Calculated properties

CsPdTe (#12) by r2SCAN+rVV10 (remark: without LO-TO splitting) -> maximum zone-center phonon frequency (no LO-TO splitting) 233 1/cm
LaCrWO6 (#163) by r2SCAN+U (remark: without LO-TO splitting) -> maximum zone-center phonon frequency (no LO-TO splitting) 802 1/cm